Task: estimate the PBEsol result for Hg3PbTe4 in P-43m.
Answer: lowest optical phonon at the zone centre (negative if imaginary) 12.85 cm⁻¹